Calculated properties

formula & symmetry & system & theory & remark & result \\
\hline
TiTaCo$_2$Al$_4$ & Pmm2 & Nb dopant on a Ta site ($\mathrm{Nb_{Ta}}$), 1 in every 4 substituted & PBEsol & - & density of states within about 0.4 eV of the Fermi level 0.539 states/eV per atom \\
W$_3$Pd$_{13}$ & Amm2 & - & PBEsol & - & density of states within about 0.4 eV of the Fermi level 0.775 states/eV per atom \\
HfZrInAl & P4mm & Ge substituting for Al, 1 in 8 & r²SCAN+rVV10 & - & density of states within about 0.4 eV of the Fermi level 0.600 states/eV per atom \\
ordered SnCdSTe$_{0.75}$Se$_{0.25}$ & Fmm2 & - & LDA & - & density of states within about 0.4 eV of the Fermi level 0.166 states/eV per atom \\
BaSrMn2O5 & P4/mmm & - & PBEsol & not the ground state & density of states within about 0.4 eV of the Fermi level 0.273 states/eV per atom; spin polarisation near the Fermi level 30.59 %; largest spin moment on one atom 3.191 μB \\
RhCo$_2$Ni$_3$Al$_6$ & P4mm & Pd dopant on a Rh site ($\mathrm{Pd_{Rh}}$), 1 in every 4 substituted & r²SCAN & - & density of states within about 0.4 eV of the Fermi level 0.406 states/eV per atom; spin polarisation near the Fermi level 7.82 %; largest spin moment on one atom 0.697 μB \\
Sc$_4$As$_3$Te & Cmmm & I dopant on a Te site ($\mathrm{I_{Te}}$), 1 in every 4 substituted & PBEsol & - & density of states within about 0.4 eV of the Fermi level 0.330 states/eV per atom \\
Au$_3$Ag$_7$In$_2$ & P3m1 & neutral In monovacancy ($\mathrm{V_{In}}$) (next to 3 Ag, 3 Au and 6 In), 48-site supercell & r²SCAN+rVV10 & - & density of states within about 0.4 eV of the Fermi level 0.281 states/eV per atom \\
ordered Hf$_{0.5}$Zr$_{0.5}$Cr$_2$ & F$\bar{4}$3m & - & AM05 & - & density of states within about 0.4 eV of the Fermi level 0.799 states/eV per atom \\
gamma-Ti3O5 & C2/c & F substituting for O (site 1 of 3), 1 in 20 & PBEsol & doubtful: the average over energy may be far from the value at the Fermi level itself, and can even change the other way & density of states within about 0.4 eV of the Fermi level 0.592 states/eV per atom \\
Ag$_2$IrF$_6$ & P$\bar{3}$1m & neutral F monovacancy ($\mathrm{V_{F}}$), 27-site supercell & r²SCAN & doubtful & density of states within about 0.4 eV of the Fermi level 0.292 states/eV per atom \\
Ag6Sn5 & C2/c & neutral Ag interstitial, 44-atom cell & r²SCAN & - & density of states within about 0.4 eV of the Fermi level 0.347 states/eV per atom \\
Y3Au2Al7 & R-3m & Li substituting for Au, 25% Li & PBEsol & - & density of states within about 0.4 eV of the Fermi level 0.385 states/eV per atom \\
V4AuCuC2 & P-6m2 & neutral V vacancy (site 1 of 2), 32-atom cell & HSE06 & - & density of states within about 0.4 eV of the Fermi level 0.511 states/eV per atom \\
Mn$_3$V$_2$PtC$_2$ & Cm & - & PBEsol & - & density of states within about 0.4 eV of the Fermi level 0.895 states/eV per atom; spin polarisation near the Fermi level 2.42 %; shear modulus (Hill average) 142.6 GPa; Young's modulus (Hill average) 364.2 GPa; largest spin moment on one atom 0.763 μB; Poisson's ratio (Hill average) 0.277 \\
Mg3RhIn3 & P63/mmc & Zn substituting for In, 1 in 12 & r²SCAN & - & density of states within about 0.4 eV of the Fermi level 0.347 states/eV per atom \\
TaNb$_2$MoGe$_8$ & Pm & Ga dopant on a Ge site ($\mathrm{Ga_{Ge}}$) (site 1 of 8), 1 in every 16 substituted & r²SCAN & - & density of states within about 0.4 eV of the Fermi level 0.488 states/eV per atom \\
ZrNiSi & Imm2 & - & rev-vdW-DF2 & - & density of states within about 0.4 eV of the Fermi level 0.589 states/eV per atom \\
Ba$_2$Mg$_2$Ga & C2/c & - & HSE06 & - & density of states within about 0.4 eV of the Fermi level 0.540 states/eV per atom \\
Sc$_5$Ge$_2$Te$_2$ & Cmce & As dopant on a Ge site ($\mathrm{As_{Ge}}$), 1 in every 8 substituted & LDA & - & density of states within about 0.4 eV of the Fermi level 0.834 states/eV per atom \\
MgScRhIn$_3$ & Pmma & La dopant on a Sc site ($\mathrm{La_{Sc}}$), 1 in every 4 substituted & PBEsol & - & density of states within about 0.4 eV of the Fermi level 0.374 states/eV per atom \\
Ti$_2$AlC MAX phase & P6$_3$/mmc & Ru dopant on an Al site ($\mathrm{Ru_{Al}}$), 1 in every 8 substituted & PBEsol & - & density of states within about 0.4 eV of the Fermi level 0.556 states/eV per atom \\
Ni2B & I4/mcm & - & LDA & - & density of states within about 0.4 eV of the Fermi level 0.652 states/eV per atom \\
1T-TaS$_2$ & P$\bar{3}$m1 & Ti dopant on a Ta site ($\mathrm{Ti_{Ta}}$), 1 in every 9 substituted & rVV10 & - & density of states within about 0.4 eV of the Fermi level 0.491 states/eV per atom \\
YCu$_2$Sb$_2$S$_2$O$_4$ & I4/mmm & P dopant on a S site ($\mathrm{P_{S}}$), 1 in every 8 substituted & HSE06+D3(BJ) & - & density of states within about 0.4 eV of the Fermi level 0.158 states/eV per atom \\
InSb-IV & Cmcm & - & PBEsol & - & density of states within about 0.4 eV of the Fermi level 0.395 states/eV per atom \\
Ti3Ga & Pm-3n & neutral Ga-on-Ti antisite, 32-atom cell & r²SCAN+SOC & - & density of states within about 0.4 eV of the Fermi level 1.173 states/eV per atom \\
TiW$_6$ & R$\bar{3}$m & neutral Ti monovacancy ($\mathrm{V_{Ti}}$), 28-site supercell & HSE06 & - & density of states within about 0.4 eV of the Fermi level 0.446 states/eV per atom \\
tetragonal Nb$_4$N$_3$ & - & Mn dopant on a Nb site ($\mathrm{Mn_{Nb}}$) (5-fold site), 1 in every 20 substituted & PBEsol & - & density of states within about 0.4 eV of the Fermi level 0.429 states/eV per atom; spin polarisation near the Fermi level 3.32 %; net spin moment of the cell 3.068 μB; largest spin moment on one atom 3.073 μB \\
BaNiRuGe2 & I-4m2 & Mn substituting for Ru, 1 in 5 & r²SCAN-L & - & density of states within about 0.4 eV of the Fermi level 0.458 states/eV per atom \\
VCr$_3$ & P4/mmm & neutral O in an interstitial position ($\mathrm{O_{i}}$), 32-site supercell & AM05 & - & density of states within about 0.4 eV of the Fermi level 0.688 states/eV per atom \\
C15 LaRh2 & Fd-3m & Ag substituting for Rh, 1 in 16 & r²SCAN & doubtful: the average over energy may be far from the value at the Fermi level itself, and can even change the other way & density of states within about 0.4 eV of the Fermi level 0.569 states/eV per atom \\